crystal; system; functional; remark; ΔM_spin of the FM slab upon adsorption [μB per molecule]
clean Co(0001); ordered monolayer of the amine C18H39N (R-NH2 → RNH2*, R = octadecyl), 3.81 molecules per nm², 1 per cell; r2SCAN+rVV10 on rev-vdW-DF2 geometries; "not checked against measurements; uncertain by about 0.2 μB"; -0.1